Computed values

[DFT (r2SCAN)] Ca₂Au₃Sb [Pmm2, No. 25]: distance between nearest gold atoms = 2.73 angstrom, Au–Sb nearest-neighbor distance = 2.73 angstrom, Ca–Au nearest-neighbor distance = 3.14 angstrom
[DFT (r2SCAN)] Y₃Ga₃Si₂ [Cmcm, No. 63]: distance between nearest gallium atoms = 2.35 angstrom, Ga–Si nearest-neighbor distance = 2.40 angstrom, Y–Ga nearest-neighbor distance = 2.92 angstrom, Y–Si nearest-neighbor distance = 2.95 angstrom
[DFT (r2SCAN)] ZrMnSb₂ [C2/m, No. 12]: Mn–Sb nearest-neighbor distance = 2.67 angstrom, Zr–Sb nearest-neighbor distance = 3.01 angstrom
[r2SCAN+rVV10] Ce₂BiSbTe₂ [P4̄m2, No. 115]: Bi–Sb nearest-neighbor distance = 3.12 angstrom, Ce–Te nearest-neighbor distance = 3.23 angstrom
[DFT (r2SCAN)] LaCoPN [P4/nmm, No. 129]: P–N nearest-neighbor distance = 1.73 angstrom, Co–P nearest-neighbor distance = 2.21 angstrom, La–N nearest-neighbor distance = 2.52 angstrom
[r2SCAN+rVV10] Rb₂MgZnBi₂ [Ibam, No. 72]: Zn–Bi nearest-neighbor distance = 2.88 angstrom, Mg–Bi nearest-neighbor distance = 2.98 angstrom, Rb–Bi nearest-neighbor distance = 3.59 angstrom
[DFT (r2SCAN)] KLiN₂H₄S₂O₆ [P2₁, No. 4]: N–H nearest-neighbor distance = 1.02 angstrom, S–O nearest-neighbor distance = 1.45 angstrom, Li–O nearest-neighbor distance = 1.91 angstrom, K–O nearest-neighbor distance = 2.66 angstrom
[DFT (r2SCAN)] ZnSnTeO₆ [P321, No. 150]: Te–O nearest-neighbor distance = 1.91 angstrom, Sn–O nearest-neighbor distance = 2.04 angstrom, Zn–O nearest-neighbor distance = 2.05 angstrom
[DFT (r2SCAN)] MoNi2 [Cmcm]: Mo–Ni nearest-neighbor distance = 2.52 angstrom, distance between nearest nickel atoms = 2.52 angstrom
[DFT (r2SCAN)] Y₃RuAu₂ [P4/mmm, No. 123]: Y–Ru nearest-neighbor distance = 2.97 angstrom, Y–Au nearest-neighbor distance = 3.09 angstrom
[DFT (r2SCAN)] rock-salt LuN: Lu–N nearest-neighbor distance = 2.37 angstrom
[r2SCAN+rVV10] Zn₃BeTe₄ [P4̄3m, No. 215]: Be–Te nearest-neighbor distance = 2.48 angstrom, Zn–Te nearest-neighbor distance = 2.63 angstrom
[DFT (r2SCAN)] Zr5Cu3 [P4/mmm]: Zr–Cu nearest-neighbor distance = 2.83 angstrom
[r2SCAN+rVV10] GdI₃ [C2/m, No. 12]: Gd–I nearest-neighbor distance = 3.05 angstrom
[DFT (r2SCAN)] Mg₁₇Zn₁₁Al [Cm, No. 8]: distance between nearest zinc atoms = 2.58 angstrom, Zn–Al nearest-neighbor distance = 2.62 angstrom, Mg–Zn nearest-neighbor distance = 2.78 angstrom, Mg–Al nearest-neighbor distance = 2.84 angstrom, distance between nearest magnesium atoms = 2.95 angstrom
[r2SCAN+rVV10] C₁₀H₈BiCl₃N₂ [P1̄, No. 2]: H–C nearest-neighbor distance = 1.08 angstrom, N–C nearest-neighbor distance = 1.34 angstrom, distance between nearest carbon atoms = 1.38 angstrom, N–Bi nearest-neighbor distance = 2.49 angstrom, H–Cl nearest-neighbor distance = 2.51 angstrom, Bi–Cl nearest-neighbor distance = 2.54 angstrom
[DFT (r2SCAN)] FePt4 [R-3m]: Fe–Pt nearest-neighbor distance = 2.62 angstrom, distance between nearest platinum atoms = 2.75 angstrom
[r2SCAN+rVV10] K₂Sc₂HfSe₆ [C2/m, No. 12]: Hf–Se nearest-neighbor distance = 2.67 angstrom, Sc–Se nearest-neighbor distance = 2.71 angstrom, K–Se nearest-neighbor distance = 3.24 angstrom
[r2SCAN+U] ZnV₃O₇ [Pnma, No. 62]: V–O nearest-neighbor distance = 1.63 angstrom, Zn–O nearest-neighbor distance = 1.99 angstrom
[DFT (r2SCAN)] HfTaW [Imma, No. 74]: distance between nearest tungsten atoms = 2.68 angstrom, Ta–W nearest-neighbor distance = 2.72 angstrom, Hf–W nearest-neighbor distance = 3.16 angstrom
[r2SCAN+U+rVV10] RbNaCuBr4 [P-1]: Cu–Br nearest-neighbor distance = 2.36 angstrom, Na–Br nearest-neighbor distance = 2.87 angstrom, Rb–Br nearest-neighbor distance = 3.44 angstrom
[DFT (r2SCAN)] Ca₂YSc [P4mm, No. 99]: Y–Sc nearest-neighbor distance = 3.30 angstrom, Ca–Sc nearest-neighbor distance = 3.55 angstrom, distance between nearest calcium atoms = 3.78 angstrom
[r2SCAN+rVV10] K₂CuAsBr₆ [Fm3̄m, No. 225]: Cu–Br nearest-neighbor distance = 2.58 angstrom, As–Br nearest-neighbor distance = 2.65 angstrom, K–Br nearest-neighbor distance = 3.70 angstrom
[DFT (r2SCAN)] Mn₆FeSnN₂ [P4/mmm, No. 123]: Mn–N nearest-neighbor distance = 1.98 angstrom, Mn–Fe nearest-neighbor distance = 2.76 angstrom, Mn–Sn nearest-neighbor distance = 2.85 angstrom